LAK on r²SCAN geometries predicts that the 102 O atoms in non-crystalline In–Ga–Zn oxide with [In]:[Ga]:[Zn] = 3:2:1 (pristine, quenched model 7) (remark: such values missed their lab check; a learned potential made the glass) has a mean absolute C_Q(¹⁷O) (all sites) of 3.47 MHz, an average absolute ¹⁷O NQCC (C_Q) across the 51 sites bonded to 3 metal cations of 4.47 MHz and an average absolute ¹⁷O NQCC (C_Q) across the 51 sites bonded to 4 metal cations of 2.47 MHz.